{"formula": "monoclinic YAg3P2S8(0 0 1) slab", "sg": "C2/c", "case": "outermost layer S, subsurface 2 S, P and S, from the bulk band edges", "xc": "HSE", "electron affinity (EA) [eV]": 4.18}
{"formula": "monoclinic Sr2Ti6O13(0 0 1) slab", "sg": "C2/m", "case": "outermost layer O, subsurface Ti (out of SrTi) and O, from the bulk band edges", "xc": "r2SCAN+U", "electron affinity (EA) [eV]": 2.37}
{"formula": "Ni2SiO4", "sg": "Fd-3m", "case": "(100) surface, ending in half a plane of Ni2O4 over Si, Ni2O4, Si, Ni2O4, Si, Ni2O4 and Si, from the bulk band edges", "xc": "HSE", "electron affinity (EA) [eV]": 3.20}
{"formula": "cubic inverse perovskite Ca3SiO(2 1 0) slab", "case": "outermost layer a half layer of CaSi, subsurface Ca2O, from the bulk band edges", "xc": "HSE", "electron affinity (EA) [eV]": 2.35}
{"formula": "WSeS", "sg": "P-6m2", "case": "(0001) surface, ending in S over W, from the bulk band edges", "xc": "HSE", "electron affinity (EA) [eV]": 4.18}
{"formula": "BiCuMgS3", "sg": "P21/m", "case": "(100) surface, ending in S over Mg, from the bulk band edges", "xc": "r²SCAN", "electron affinity (EA) [eV]": 3.90}
{"formula": "orthorhombic Ba(NO3)Cl(1 0 1) slab", "sg": "Pnma", "case": "outermost layer Cl, subsurface Ba, from the bulk band edges", "xc": "HSE", "electron affinity (EA) [eV]": 3.36}
{"formula": "orthorhombic BaAgScSe2S(0 1 1) slab", "sg": "Cmcm", "case": "outermost layer Ag, subsurface SeS, from the bulk band edges", "xc": "r²SCAN", "electron affinity (EA) [eV]": 3.73}
{"formula": "hexagonal sodium arsenide(10-10) slab", "sg": "P6_3/mmc", "case": "outermost layer a half layer of Na, subsurface Na2As, from the bulk band edges", "xc": "HSE", "electron affinity (EA) [eV]": 2.20}
{"formula": "SrCu2S2", "sg": "Pnma", "case": "(001) surface, ending in SrS over Cu, from the bulk band edges", "xc": "HSE", "electron affinity (EA) [eV]": 1.59}
{"formula": "orthorhombic Mn(OH)Cl(1 0 1) slab", "sg": "Pnma", "case": "outermost layer Cl, subsurface Cl, from the bulk band edges", "xc": "HSE", "electron affinity (EA) [eV]": 2.56}
{"formula": "tetragonal LuCu2O4(1 1 0) slab", "sg": "I4_1/a", "case": "outermost layer O, subsurface 2 Cu, from the bulk band edges", "xc": "r²SCAN", "electron affinity (EA) [eV]": 5.44}
{"formula": "monoclinic hafnium disulfide(1 0 1) slab", "sg": "P2_1/m", "case": "outermost layer S, subsurface S and Hf, from the bulk band edges", "xc": "r²SCAN", "electron affinity (EA) [eV]": 5.20}
{"formula": "cubic ordered Cd0.75Zn0.25Te(1 1 0) slab", "sg": "P-43m", "case": "outermost layer Te, subsurface 2 Cd, from the bulk band edges", "xc": "HSE", "electron affinity (EA) [eV]": 3.99}
{"formula": "Mg2SiSe4", "sg": "Pnma", "case": "(121) surface, ending in Se over 2 Se, from the bulk band edges", "xc": "HSE", "electron affinity (EA) [eV]": 3.62}
{"formula": "orthorhombic AgGaTeS(1 1 0) slab", "sg": "I2_12_12_1", "case": "outermost layer S, subsurface AgGa, from the bulk band edges", "xc": "HSE", "electron affinity (EA) [eV]": 4.39}
{"formula": "SrAl2S4", "sg": "Fddd", "case": "(010) surface, ending in S over 2 Sr, from the bulk band edges", "xc": "HSE", "electron affinity (EA) [eV]": 1.13}
{"formula": "monoclinic Ba5Mo2O10(0 1 0) slab", "sg": "Cc", "case": "outermost layer a half layer of Ba4O2, subsurface O, from the bulk band edges", "xc": "r2SCAN+U", "electron affinity (EA) [eV]": 0.78}
{"formula": "monoclinic Gd11Y5O24(0 0 1) slab", "sg": "C2", "case": "outermost layer GdO2, subsurface O, 2 Y, O, GdO2, GdO3 and 2 Gd, from the bulk band edges", "xc": "HSE", "electron affinity (EA) [eV]": 0.55}
{"formula": "tetragonal Ba2GeSb4S10(0 0 1) slab", "sg": "P4_2/mbc", "case": "outermost layer 2 S, subsurface Ba2Ge, from the bulk band edges", "xc": "HSE", "electron affinity (EA) [eV]": 4.16}
{"formula": "tetragonal Ba2YCu3O6", "sg": "P4/mmm", "case": "(102) surface, ending in O over CuO (out of CuO2) and Ba, from the bulk band edges", "xc": "r²SCAN", "electron affinity (EA) [eV]": 3.92}
{"formula": "orthorhombic CrCoSi(1 0 1) slab", "sg": "Pnma", "case": "outermost layer CrSi, subsurface Cr, from the bulk band edges", "xc": "HSE", "electron affinity (EA) [eV]": 3.65}
{"formula": "monoclinic copper(II) tetrafluoroborate(1 1 0) slab", "sg": "C2/m", "case": "outermost layer F, subsurface F and B, from the bulk band edges", "xc": "r2SCAN+rVV10", "electron affinity (EA) [eV]": 7.44}
{"formula": "tetragonal Ca2ZnN2(0 0 1) slab", "sg": "I4/mmm", "case": "outermost layer Ca, subsurface N, from the bulk band edges", "xc": "r²SCAN", "electron affinity (EA) [eV]": 0.99}